{"compound": "amorphous SiO₂ with an OH coverage of 4.1 nm⁻²", "system": "etch step (*O)3SiF + HF(g) → (*O)2SiF2 + *OH (HF breaking the Si-O back bond, with a neighbouring group of the surface as the proton's relay), site with one Si atom initially bonded to one F (1.59 Å) and three O (1.60, 1.63, 1.63 Å), 1.45 nm² surface cell", "method": "ωB97M-V//r²SCAN+rVV10 with a CCSD(T) cluster correction", "remark": "r2SCAN+rVV10 missed its lab check on barriers; one patch of a glass that a learned potential made; one site of one small amorphous model; the reference surface relaxed to a lower form; the surface is metastable, as it has a lower form", "forward activation barrier starting from the adsorbed reactant [eV]": 1.79, "relative energy of the transition state, with the separated reactants as zero [eV]": 1.19, "transition-state energy relative to the final state, E_TS − E_FS [eV]": 2.63}
{"compound": "Br-covered Si(001)-2×1", "system": "reaction H(g) + Br* → HBr(g) (abstraction by a radical) at a surface Si atom, surface cell area 2.36 nm²", "method": "rev-vdW-DF2//r²SCAN+rVV10", "remark": "r2SCAN+rVV10 missed its lab check on barriers", "surface reaction barrier from the adsorbed reactant, E_act [eV]": 0.00, "ΔE‡ measured from the infinitely separated reactants [eV]": -0.08, "energy barrier of the reverse surface reaction, from adsorbed products [eV]": 0.69, "overall energy barrier including desorption (largest rise from any state to a later one) [eV]": 0.28}